Q: What does rev-vdW-DF2 give for ordered SnSe0.5S0.5 (P2_1/m)?
A: The magnetic moment is 0.00 μ_B/atom.

Task: estimate the r2SCAN+D4 result for MoOBr4 (I4).
Answer: magnetic moment 0.00 μ_B/atom

Q: What does r2SCAN+rVV10 give for Pd2ZrTe2 (I-42d)?
A: The magnetic moment is 0.00 μ_B/atom.

Task: estimate the r²SCAN result for Sr2Nb2O5 (P4/mmm).
Answer: magnetic moment 0.00 μ_B/atom

Task: estimate the rev-vdW-DF2 result for CdClF (P4/nmm).
Answer: magnetic moment 0.00 μ_B/atom

Q: What does GGA-PBEsol give for Ti3O4 (I4/mmm)?
A: The magnetic moment is 0.00 μ_B/atom.

Task: estimate the rev-vdW-DF2 result for NbHS2 (R3m).
Answer: magnetic moment 0.00 μ_B/atom

Q: What does r²SCAN give for Ca3TlH4 (P4/mmm)?
A: The magnetic moment is 0.09 μ_B/atom.